Simulation summary

With r2SCAN with spin–orbit coupling, we obtain for strontium tellurate (SrTeO₄) in C2/c, no. 15 a spin splitting of the valence band of 0.00 meV, a spin-splitting parameter α of the valence band of 0.00 eV Å, a conduction-electron spin splitting of 0.00 meV and a CB spin-splitting coefficient α of 0.00 eV Å.

Calculations on UTlLiBr₆ in P-31c, no. 163 with r2SCAN+U yield a magnetization of 0.072 T.

Calculations on GaPb₂LiBr₆ in R3, no. 146 with r2SCAN+rVV10 yield a formation energy per atom of -1.03 eV atom⁻¹.

With r2SCAN meta-GGA, we obtain for InZnLa₂ in P4/mmm, no. 123 a bare Drude plasma energy of 3.39 eV, a smallest eigenvalue of the unscreened plasma frequency tensor of 3.29 eV, a ħω of the lowest plasmon of 11.59 eV, a Q_LSP (−ε′/ε″) at 633 nm of 0.03, a solar absorptance of an opaque sample of 40 % and a visible light transmittance of a 10 nm film of 19 %.

With r2SCAN+rVV10, we obtain for RbAtBr2 in R-3m an electron mass m* in the basal (ab) plane of 1.8 mₑ and a m_e*[001] of 0.38 mₑ.

Calculations on MgLaRbBr₆ in P-31c, no. 163 with r2SCAN+rVV10 yield an energy separation ΔE to the next valence band of 0.00 eV.

With r2SCAN meta-GGA, we obtain for Cu₁₇Ca₂ in R-3m, no. 166 a real relative permittivity (n² − k²) at 633 nm of -9.5 and an optical dielectric constant (imaginary part, 633 nm) of 8.8.

With r2SCAN meta-GGA, we obtain for Cu₄YAs₂ in P4₂/mnm, no. 136 a principal component of the electric field gradient at the arsenic site of 9.41 ×10²¹ V/m², an asymmetry parameter η of the As EFG tensor of 0.96, a magnitude of C_Q(As) of 70.8 MHz and a frequency of the uppermost As NQR line of 40.5 MHz.

Calculations on C₇H₆O₄ in P-1, no. 2 with r2SCAN+rVV10 shifted to the HSE06 gap yield a n(589 nm) at 26° from c of 1.51, a n(589 nm) at 11° from the a axis of 2.02 and a RI at 589 nm (vibration direction 28° from b) of 2.04.

Calculations on CuNi₂Sc₂ in P4/mbm, no. 127 with r2SCAN meta-GGA yield an abs. cross section per particle volume (small sphere in water, 400–700 nm) of 17 μm²/μm³ and an abs. cross section per particle volume (small sphere in water, 700–1350 nm) of 5.3 μm²/μm³.

Calculations on BaScNpO6 in P-31c with r2SCAN shifted to the HSE06 gap with spin–orbit coupling yield a n_o(589 nm) of 2.11 and an index of refraction along c at a wavelength of 589 nm of 1.96.

Calculations on InCs₄SbCl₁₂ in P4/mmm, no. 123 with r2SCAN+rVV10 shifted to the HSE06 gap yield a n_∞ of 1.78, a clamped-ion dielectric permittivity ε(∞) of 3.17, a n(589 nm) of 1.85, a double refraction at long wavelengths of 0.013, a 589 nm birefringence of 0.023 and a direct absorption onset at α = 1 μm⁻¹ of 2.41 eV.

With r2SCAN with spin–orbit coupling, we obtain for Fr4KBr5 in I4/m a spin splitting of the valence band of 0.00 meV, a spin-splitting parameter α of the valence band of 0.00 eV Å, a conduction-electron spin splitting of 0.00 meV and a CB spin-splitting coefficient α of 0.00 eV Å.

With r2SCAN+rVV10, we obtain for C11H18N2O2 in P-1 a pressure coefficient of the band gap dE_g/dP of -86.0 meV/GPa, a calculated ∂E_g/∂(ln V) of 1.00 eV, a calculated direct-gap volume deformation potential a_V of 0.63 eV and a bulk modulus (K) of 11.6 GPa.

With r2SCAN+U, we obtain for CrCu₂YSr₂O₈ in P4/mmm, no. 123 an average Bader volume of Sr of 15.8 Å^3, an average Bader volume of Y of 11.8 Å^3, an average Bader volume of Cu of 9.2 Å^3, an average Bader volume of Cr of 6.2 Å^3 and an average Bader volume of O of 11.9 Å^3.

With r2SCAN meta-GGA, we obtain for Cu₃LiRb₂F₁₂ in R-3m, no. 166 a formation energy per atom of -2.20 eV atom⁻¹.

With r2SCAN meta-GGA, we obtain for W₁₀GeSi₅ in I422, no. 97 an interband contribution to ε_2 at 0.5 eV of 81, an interband contribution to ε_2 at 0.75 eV of 66, an interband contribution to ε_2 at 1 eV of 60, an interband contribution to ε_2 at 1.25 eV of 43, an interband contribution to ε_2 at 1.5 eV of 35 and an interband contribution to ε_2 at 2 eV of 23.

Calculations on Pt₂RuTa in I4/mmm, no. 139 with r2SCAN meta-GGA yield a Ta 5d PDOS at E_F (states/eV/Ta atom) of 0.24, a Ru 4d PDOS at E_F (states/eV/Ru atom) of 0.72 and a Pt 5d PDOS at E_F (states/eV/Pt atom) of 0.30.

With r2SCAN meta-GGA, we obtain for Sc6IrSb2 in P-62m a N(E_F) with SOC of 0.62 per eV per atom.

With r2SCAN meta-GGA, we obtain for Cu₃BaSb₂ in C2/m, no. 12 a real relative permittivity (n² − k²) at 633 nm of 7.4 and an optical dielectric constant (imaginary part, 633 nm) of 13.

Calculations on Zr₃N₂ in R-3c, no. 167 with r2SCAN meta-GGA yield a principal component of the electric field gradient at the zirconium site of 7.32 ×10²¹ V/m², an asymmetry parameter η of the Zr EFG tensor of 0.45, a magnitude of C_Q(Zr) of 31.2 MHz, a frequency of the uppermost Zr NQR line of 9.01 MHz, a principal component of the electric field gradient at the nitrogen site of -0.61 ×10²¹ V/m² and an asymmetry parameter η of the N EFG tensor of 0.00.

With r2SCAN+rVV10, we obtain for IrTi₃S₈ in R-3m, no. 166 a cell volume per atom of 19.3 Å³/atom.

With r2SCAN meta-GGA, we obtain for FeTi₁₀Sb₅ in I422, no. 97 a first-neighbor distance r(Fe–Sb) of 2.62 Å, a Ti–Ti nearest-neighbor distance of 2.62 Å, a first-neighbor distance r(Ti–Fe) of 2.73 Å and a first-neighbor distance r(Ti–Sb) of 2.75 Å.

Calculations on TcHg₂F₅ in C2/m, no. 12 with r2SCAN+rVV10 yield a formation energy per atom of -1.78 eV atom⁻¹.